First-principles data

SiMe3Cl adsorbed on fluorinated anatase TiO2(001), with 4.7 terminal F per nm², coverage 0.78 per nm², reacted: split into SiC3H9 (on F) and Cl (on Ti), 1 Si-Cl bond opened / ωB97M-V//r²SCAN+rVV10 (remark: not checked against measurements; the real surface's reconstruction is left out; other products may be lower) / reactive adsorption energy from the gas (negative if exothermic) -0.97 eV
Nb(CH<sub>3</sub>)<sub>3</sub>Cl<sub>2</sub> + HCOOH → Nb(HCOO)(CH<sub>3</sub>)<sub>3</sub>Cl + HCl (gas-phase protonolysis) / transition-state theory with Eckart tunneling on ωB97M-V//ωB97X-D3(BJ) (remark: this method missed its lab check on rates) / log10 of the reaction probability per collision (100 °C, high-pressure limit) -6.7 / log10 of the reaction probability per collision (200 °C, high-pressure limit) -6.5 / log10 of the reaction probability per collision (300 °C, high-pressure limit) -6.3 / log10 of the reaction probability per collision (400 °C, high-pressure limit) -6.1
bare Ta(110), reaction CoCp(CO)2 → Co(C5H5)(CO)* + CO* (dissociative adsorption), 1.23 nm² cell / r²SCAN+rVV10 (remark: not checked against measurements) / adsorption energy before reaction (negative if bound) -6.79 eV / reaction energy (from the separated reactants to the product) -6.37 eV / reaction energy (from the separated reactants to the product, at the best site found) -6.99 eV
indium gallium oxide (amorphous, 1 In per 5 Ga), O atom (bonded to 3 Ga; 2.85 Å from the defect) at interstitial H (charge -1; as a hydroxyl; nearest metals Ga at 2.6 Å, Ga at 2.6 Å, Ga at 2.8 Å, Ga at 2.8 Å and In at 3.0 Å) / HSE06 on r²SCAN geometries (remark: such values missed their lab check; a learned potential made the glass; the structure isn't a minimum in HSE06; metals trap two of the electrons, and in HSE06 such forms are almost never as stable as charge +1; includes a lasting rearrangement of the glass) / quadrupole coupling C_Q of ¹⁷O 6.31 MHz
diamond cubic Si (Fd-3m), Au on Si's site next to Sn on Si's site, net spin 2 μB at charge +1 and 1 μB at charge 0 / DD-r²SCAN (remark: the spin is unsure; such values missed their lab check) / relaxation energy (charge +1, from the geometry of charge 0) 0.14 eV / Huang Rhys factor (charge +1, from the geometry of charge 0) 8.9 / effective phonon energy (charge +1, along the +1/0 configuration coordinate) 16 meV / relaxation energy (charge 0, from the geometry of charge +1) 0.13 eV / Huang Rhys factor (charge 0, from the geometry of charge +1) 8.4 / effective phonon energy (charge 0, along the +1/0 configuration coordinate) 15 meV
dissociation SiH<sub>2</sub>I<sub>2</sub>* → SiHI<sub>2</sub>* + H* on the mixed Ru/Si-terminated RuSi(110) surface (CsCl structure) precovered with 6.2 CO per nm², slab area 0.97 × 10⁻¹⁴ cm² per cell / rev-vdW-DF2 / Si-H distance in the transition state (breaking bond) 3.28 Å / magnitude of the transition state's imaginary frequency (rigid slab) 383 cm-1 / net Bader charge on the adsorbate in the transition state -0.32 e / zero-point correction to the forward barrier -0.02 eV
SiO<sub>2</sub>/Si(001) interface with a nearby oxygen vacancy, 5.9 Å into the amorphous SiO2 from interface 1, total charge 0, reaction: Si-Si + HCl → Si-Cl + H-Si / RPBE + transition-state theory with a kT/h prefactor (remark: one path at one site in one model; may include a change elsewhere in the stack; not checked against measurements) / log10 of the zero-point-corrected forward rate per second (at 125 °C) -12.3 / log10 of the zero-point-corrected forward rate per second (at 400 °C) -1.8 / log10 of the zero-point-corrected reverse rate per second (at 125 °C) -3.4 / log10 of the zero-point-corrected reverse rate per second (at 400 °C) 3.5
InGaZnO<sub>4</sub> (amorphous, low density, 5.53 g/cm³), O atom (bonded to 1 In, 1 Ga and 2 Zn; 2.84 Å from the defect) at an O vacancy with one H 2.6 Å away (charge -1; as H on metal; the missing O was bonded to 2 In and 1 Zn; the metals nearest to the vacant site are In at 1.5 Å, In at 1.9 Å, Zn at 3.3 Å, Zn at 3.4 Å and Zn at 3.5 Å) / LAK on r²SCAN geometries (remark: such values missed their lab check; a learned potential made the glass; the structure isn't a minimum in HSE06; metals trap two of the electrons, and in HSE06 such forms are almost never as stable as charge +1; the sign means little, as η is near 1) / quadrupole coupling C_Q of ¹⁷O -2.11 MHz
regular Si–O bond, near-interface, SiO<sub>2</sub> on GaN polar faces, 1.4 Å into the amorphous SiO2 from interface 2, the N face, (000-1), of GaN against SiO2, total charge 0, reaction: Si-O + H2 → Si-H + H-O / DFT (r2SCAN) (remark: one path at one site in one model; the bonds that change differ from those named; may include a change elsewhere in the stack; only H's modes are counted; not checked against measurements) / zero-point correction to the forward barrier (with hydrogen) 0.105 eV / zero-point correction to the forward barrier (with deuterium) 0.075 eV / zero-point correction to the reverse barrier (with hydrogen) -0.120 eV / zero-point correction to the reverse barrier (with deuterium) -0.085 eV / zero-point correction to the reaction energy (with hydrogen) 0.226 eV / zero-point correction to the reaction energy (with deuterium) 0.160 eV
a-La<sub>2</sub>Si<sub>2</sub>O<sub>7</sub>, one H2 molecule, at one cell's bottleneck, in a ring of 2 La, 4 Si and 6 O atoms, centred 1.79 Å from the nearest atom of the undisturbed glass, closest contact H to O 2.05 Å / PBE0-D3(BJ) on r²SCAN+rVV10 geometries (remark: not checked against measurements; a learned potential made the glass; bonds of the glass change) / barrier to permeation (highest point of the easiest path through the glass, relative to the free gas) 0.70 eV / barrier to diffusion (highest point of the easiest path through the glass, relative to the lowest site) 0.81 eV
clean W(110), band of the C-O stretch of CO bonded to Mo (the 3rd highest in wavenumber of 3 such; one mode per cell) at the reacting site after the step Mo(CO)6 → Mo(CO)5* + CO*, computational cell 1.1 nm² in area / r²SCAN+rVV10 (remark: the product may have lower forms) / mean length of the stretching bonds 1.149 Å / Cartesian force constant between the bond's two atoms (along the bond) 99.1 eV/Å²
aqueous cleavage of the Si-O bond of SiF-O at a corner of the prism Si6O9, on the edge between its two triangles, whose other corners bear H (a cluster model of SiO2) by F⁻, 3 additional explicit H₂O, etchant at 1 mol L⁻¹, associative reaction path / PBE0-D3(BJ)/SMD//B3LYP-D4 (remark: this method missed its lab check) / Gibbs energy barrier at 25 °C (largest rise from the reactants or any minimum reached first) 55.2 kJ/mol / log10 of the Eyring rate per bond in s⁻¹ (25 °C, 1 mol/L of etchant) 3.1
NbAl<sub>3</sub> (niobium trialuminide) (I4/mmm), vacancy-mediated migration of In, Al-substitutional, in a pair with V_Al, rich limits at Δμ<sub>i</sub> = 0 or zero vacancy formation energy, whichever is reached first, without other compounds / optB86b-vdW on r²SCAN geometries (remark: the same calculation in r2SCAN missed its lab check; diffusion in real samples may be far faster) / activation energy of diffusion with equilibrium vacancies (Nb-rich) 2.30 eV / activation energy of diffusion with equilibrium vacancies (Al-rich) 2.86 eV
clean β-Si<sub>3</sub>N<sub>4</sub>(10-10) slab, surface N atom (bonded to 3 Si; 2.0 Å below the adsorbate-free surface's top heavy atom; N-Si 1.74 to 1.78 Å; one of 2 alike) beside reacted InMe3 (split into CH3In (on N) and 2 × CH3 (on Si)), areal coverage of 0.76 per square nanometer / r²SCAN ΔSCF on r²SCAN+rVV10 geometries (remark: its lab check passed, but had no case like this; other products may be lower) / core-level N 1s binding energy (from the vacuum level of the adsorbate-free surface, calibrated to one measured line) 403.39 eV / core-level N 1s binding-energy shift (relative to the substrate's own line) -0.12 eV / initial-state part of the N 1s shift (relative to the substrate's own line) 0.04 eV / final-state (screening) part of the N 1s shift (relative to the substrate's own line) -0.16 eV
gallium zinc oxide (amorphous, 1 Ga per 1 Zn), O atom (bonded to 3 Ga and 1 Zn; 3.79 Å from the defect) at interstitial H (charge +1; as a hydroxyl; nearest metals Ga at 2.3 Å, Zn at 2.4 Å, Zn at 2.5 Å, Ga at 2.7 Å and Ga at 2.8 Å) / HSE06 on r²SCAN geometries (remark: such values missed their lab check; a learned potential made the glass) / quadrupole coupling C_Q of ¹⁷O 2.93 MHz
aqueous hydrolysis of the Si-O bond of the silicon cluster model SiH<sub>2</sub>(SiH<sub>3</sub>)-OH, neat H₂O, 3 added explicit H₂O, direct route other than the lowest-lying one located, no intermediate adduct / LC-ωPBE-D3(BJ)/SMD//B3LYP-D4 (remark: this method missed its lab check) / Gibbs energy barrier at 25 °C (largest rise from the reactants or any minimum reached first) 94.1 kJ/mol